Calculations on Al₄Ge₄Te₃S (Pm) with r2SCAN+rVV10 yield a CBM effective mass of 0.27 m0.
With r2SCAN+D3(BJ), we obtain for Ti₄ZrS₁₀ (P-3m1) a heat of formation of -1.63 eV per atom.